Calculated properties

Formula; Symmetry; Theory; Elastic modulus C44 [GPa]; Maximum phonon frequency at Γ (simulation cell) [1/cm]; Poisson's ratio (Hill); Longitudinal sound velocity v_l (polycrystalline) [km s⁻¹]; Polycrystalline transverse sound velocity [km s⁻¹]; Debye temperature from elastic constants [K]
Pd4Cd5; I4/mmm; MACE-MPA-0 (machine-learned potential); 50.36; 148.5; 0.357; 3.506; 1.654; 210.9